DFT results

When CoNiBe2 in I4/mmm is calculated with r2SCAN, the atomic volume is 8.5 A^3/atom.